Calculated properties

1. chalcopyrite cadmium germanium arsenide, (110) facet, 16.8 Å film: DFT-PBEsol ionization energy 4.95 eV
2. cubic gallium antimonide, (110) facet, 8.8 Å film: PBE+D3 ionization energy 4.56 eV; vs lab value: ionisation energy 4.76 eV (single crystal, (110) face, photoelectric threshold)
3. ferroelectric sodium nitrite, (110) facet, 14.8 Å film: DFT-r2SCAN ionization energy 6.00 eV
4. cubic boron arsenide, (110) facet, 20.4 Å film: PBEsol+D3(BJ) ionization energy 5.10 eV